{"compound": "a-Al₂O₃ slab with 7.2 surface OH per nm²", "system": "reaction [CHO2]* + MoCl5 → Cl* + [CHO2]MoCl4* at a full inhibitor layer of HCOOH (bound by HCOOH + OH* → CHO2* + H2O; 4.5 per nm²), in-plane cell area 1.11 nm², pressure of the gas 10 Pa", "method": "transition-state theory on rev-vdW-DF2//r²SCAN+rVV10", "remark": "not checked against measurements; an unconfirmed saddle; in the adsorbed product the ligand only bridges to the surface; one patch of a glass that a learned potential made; the product can fall back, so it assumes a further step that takes 1 s; the slab has a lower form; with estimated vibrations", "base-10 logarithm of the per-site net rate in s⁻¹ at 250 °C, assuming no competing reactions": -11.7, "base-10 logarithm of the per-site net rate in s⁻¹ at 400 °C, assuming no competing reactions": -12.3, "base-10 logarithm of the per-site net rate in s⁻¹ at 550 °C, assuming no competing reactions": -12.7}
{"compound": "amorphous-phase InGaZnO₄", "system": "Ga atom (bonded to 5 O; 3.50 Å from the defect) at interstitial H (charge -1; as H on metal; nearest metals In at 1.8 Å, Zn at 2.0 Å, Ga at 2.9 Å, Ga at 3.0 Å and Ga at 3.2 Å)", "method": "HSE06 on r²SCAN geometries", "remark": "such values missed their lab check; a learned potential made the glass; usually not the lowest form at this charge; includes a lasting rearrangement of the glass", "nuclear quadrupole coupling constant C_Q of ⁷¹Ga [MHz]": 23.5}